First-principles data

Formula  Space group  Case  Functional  Remark  Result  experiment
ordered In$_{0.4}$Ga$_{0.6}$As$_{0.6}$P$_{0.4}$  R3m  -  DFT-LDA  -  crystal density 5.198 g/cm3; average nearest-neighbour interatomic distance 2.433 Å; a-axis length 4.030 Å; cell parameter along the c axis 49.43 Å; mean bond length between the P site and its 4 nearest neighbours 2.477 Å  -
Ga2Al3As5  R3m  -  DFT-LDA  -  crystal density 4.424 g/cm3; average nearest-neighbour interatomic distance 2.436 Å; a-axis length 3.983 Å; cell parameter along the c axis 48.77 Å; mean bond length between the As site and its 4 nearest neighbours 2.439 Å  -
Hf$_{2}$Cr$_{3}$N$_{5}$  I4/mmm  -  DFT (PBEsol)  not the ground state  crystal density 9.730 g/cm3; average nearest-neighbour interatomic distance 2.035 Å; a-axis length 3.064 Å; cell parameter along the c axis 21.20 Å; mean bond length between the Cr site and its 6 nearest neighbours 2.127 Å  -
Hf$_{2}$ZrSiS$_{8}$  Cm  -  DFT (PBE)  -  crystal density 4.281 g/cm3; average nearest-neighbour interatomic distance 2.371 Å; a-axis length 21.12 Å; unit-cell parameter b 3.716 Å; cell parameter along the c axis 7.245 Å; β angle of the conventional unit cell 90.34 deg  -
HfTi2O6  P-3m1  -  DFT (PBE)  -  crystal density 6.840 g/cm3; average nearest-neighbour interatomic distance 2.069 Å; a-axis length 3.514 Å; cell parameter along the c axis 8.405 Å; mean bond length between the Ti site and its 8 nearest neighbours 2.110 Å  -
ordered Hf$_{0.5}$Zr$_{0.5}$SiO$_{4}$  Cm  -  r2SCAN meta-GGA  -  crystal density 5.407 g/cm3; average nearest-neighbour interatomic distance 1.774 Å; a-axis length 12.12 Å; unit-cell parameter b 3.737 Å; cell parameter along the c axis 6.444 Å; β angle of the conventional unit cell 107.2 deg  -
CsCl-type ruthenium aluminide  -  -1.2% uniaxial strain along [001]  DFT (PBE)  -  crystal density 7.884 g/cm3; average nearest-neighbour interatomic distance 2.597 Å; minimum first-shell distance around Ru 2.597 Å; d$_{max}$ from Ru to its first coordination shell 2.597 Å; average transverse strain 0.384 %  unstrained RuAl (B2, Pm-3m): density = 7.95 g/cm³
KRbInLiCl6  F-43m  -  r2SCAN meta-GGA  -  crystal density 2.951 g/cm3; average nearest-neighbour interatomic distance 2.729 Å; a-axis length 10.11 Å; mean bond length between the Li site and its 6 nearest neighbours 2.539 Å  -
ScAuZr$_{2}$O$_{6}$  I$\bar{4}$2m  -  DFT (PBEsol)  -  crystal density 6.951 g/cm3; average nearest-neighbour interatomic distance 2.147 Å; a-axis length 5.446 Å; cell parameter along the c axis 8.382 Å; mean bond length between the Au site and its 20 nearest neighbours 3.098 Å  -
Li$_{2}$HfF$_{6}$ (lithium hexafluorohafnate)  P$\bar{3}$1m  -  DFT (PBE)  -  crystal density 4.974 g/cm3; average nearest-neighbour interatomic distance 2.025 Å; a-axis length 5.030 Å; cell parameter along the c axis 4.668 Å; mean bond length between the Hf site and its 6 nearest neighbours 2.018 Å  a = 4.969, c = 4.637 Å (Li2ZrF6 type)
H4MgO2BrCl  Cm  -  DFT (PBE)  -  crystal density 2.193 g/cm3; average nearest-neighbour interatomic distance 1.398 Å; a-axis length 8.322 Å; unit-cell parameter b 8.663 Å; cell parameter along the c axis 3.837 Å; β angle of the conventional unit cell 105.9 deg  -
KMo$_{3}$Se$_{3}$  P6$_{3}$/m  -  DFT-LDA  -  crystal density 6.285 g/cm3; average nearest-neighbour interatomic distance 2.696 Å; a-axis length 8.807 Å; cell parameter along the c axis 4.436 Å; mean bond length between the Se site and its 4 nearest neighbours 2.626 Å  a = 9.022 Å
Zr$_{2}$CN  Imma  -  DFT (PBEsol)  -  crystal density 7.058 g/cm3; average nearest-neighbour interatomic distance 2.302 Å; a-axis length 6.522 Å; unit-cell parameter b 9.225 Å; cell parameter along the c axis 6.521 Å  -
wurtzite aluminum antimonide  P6$_{3}$mc  -  DFT (PBEsol)  -  crystal density 4.212 g/cm3; average nearest-neighbour interatomic distance 2.668 Å; a-axis length 4.349 Å; cell parameter along the c axis 7.162 Å; mean bond length between the Sb site and its 4 nearest neighbours 2.671 Å  AlSb (cubic, F-43m): density = 4.26 g/cm³ (298 K)
NiCu$_{2}$  I4/mmm  -  DFT (PBE)  -  crystal density 8.909 g/cm3; average nearest-neighbour interatomic distance 2.517 Å; a-axis length 2.539 Å; cell parameter along the c axis 10.74 Å; mean bond length between the Ni site and its 12 nearest neighbours 2.525 Å  -
SrRuO3  I4/mcm  -  DFT (PBE)  -  crystal density 6.343 g/cm3; average nearest-neighbour interatomic distance 2.113 Å; a-axis length 5.553 Å; cell parameter along the c axis 8.037 Å; mean bond length between the Ru site and its 6 nearest neighbours 2.002 Å  SrRuO3 (orthorhombic, Pnma): density = 6.484 g/cm³